DFT results

Pt3ZnO6 (No. 65), Zn-site vacancy by r2SCAN with HSE06 band edges (remark: further charges may be stable) => acceptor level (0/-) above Ev 0.05 eV, acceptor level (0/-) below Ec 1.18 eV, double acceptor level (-/2-) above Ev 0.19 eV, double acceptor level (-/2-) below Ec 1.04 eV